First-principles data

| compound | theory | remark | log10 of the desorption rate constant in s⁻¹ (200 °C) | log10 of the desorption rate constant in s⁻¹ (300 °C) | log10 of the desorption rate constant in s⁻¹ (400 °C) |
|---|---|---|---|---|---|
| atomic I adsorbate/Ir(111) system | detailed balance with unit sticking on rev-vdW-DF2 | this method missed its lab check on binding energies | -18.6 | -12.9 | -8.9 |